cubic BN, (C(N) + O(N)) complex, net charge 0 e; r2SCAN; Bader charge of one B atom 1.0 Å from the defect center: 2.11 e; average partial charge from Bader analysis of 2 boron atoms 2.0 Å away from the defect center: 2.10 e; average partial charge from Bader analysis of 2 boron atoms 2.1 Å away from the defect center: 2.23 e; B QTAIM charge (single atom, 2.7 Å from the defect centre, lower-valued of 2 site types there): 2.09 e; net Bader charge of one boron atom located 2.7 Å from the center of the defect, for the higher-valued of 2 kinds of site there: 2.23 e; average partial charge from Bader analysis of 2 nitrogen atoms 2.8 Å away from the defect center: -2.20 e
α-cristobalite SiO2(101) slab terminated by 2.4 Me3SiO and 2.4 OH groups per nm² of surface, B atom (bonded to 3 F, and to O of the surface) of intact adsorbed BF3, adsorption density 0.61 nm⁻²; r2SCAN on r2SCAN+rVV10 geometries (remark: one of several forms of this termination); Q_Bader of B (ground state): 2.46 e; final-state Bader charge of B, including the core-hole charge: 2.35 e; screening electrons gained by the adsorbate with the core hole (Bader count, which overstates charge transfer): 0.35
Si(100)-(2×1):H with H–Si–Si–H dimers, B atom (in B2H5; bonded to 4 H and B) of the adsorbed product of the step Si-H* + B2H6 → Si-B2H5* + H2, adsorption density 0.85 nm⁻²; r2SCAN on r2SCAN+rVV10 geometries (remark: the product may have lower forms; less sure, as electrons probably drifted into a level that the hole pulls down); final-state Bader charge of B, including the core-hole charge: -0.10 e; screening electrons gained by the adsorbate with the core hole (Bader count, which overstates charge transfer): 0.46
cubic SiC (space group F-43m, No. 216), B on C's site at the extrinsic stacking fault on (111), net charge -1 e; r2SCAN; Bader charge on B at the site closest to the fault plane: -2.93 e; nearest-neighbour distance of B at the site closest to the fault plane: 1.908 angstrom; boron Bader net charge away from the fault (bulk-like site): -2.93 e; nearest-neighbor distance of B far from the fault: 1.907 angstrom
added B atom in a-Ta4N5, relaxed from the largest voids, site-averaged; r2SCAN (remark: a learned potential made the glass); atoms-in-molecules (AIM) charge on B in its relaxed site: 0.91 e; atoms-in-molecules (AIM) volume of B at its stable site: 7.0 Å^3; B magnetic moment at the energy minimum: 0.0 μB; d_min(B–X) at rest, X = any neighbouring atom: 1.45 angstrom
hydroxylated α-Al2O3(0001) surface with 15.3 bridging OH groups per nm², B atom (in BCl; bonded to Cl, and to 2 O of the surface) of the adsorbed product of the step O-H* + O-BCl2* → (O)2BCl* + HCl (earlier: BCl3 binds at O-H and loses Cl as HCl), adsorption density 0.73 nm⁻²; r2SCAN on r2SCAN+rVV10 geometries (remark: the product may have lower forms); Q_Bader of B (ground state): 2.28 e; final-state Bader charge of B, including the core-hole charge: 1.66 e; screening electrons gained by the adsorbate with the core hole (Bader count, which overstates charge transfer): 0.93
Mo (space group Im-3m), interstitial B, most stable site, B next to 6 Mo; r2SCAN; B Bader charge: -1.01 e; V_Bader(B): 8.5 Å^3
2H-AlN, (B(Al) + O(N)) complex, charge -1, atom: B with 3 N at 1.66 to 1.69 Å and 2 Al at 2.19 to 2.20 Å, part of the defect; r2SCAN; QTAIM atomic charge of B in the ground state: 0.76 e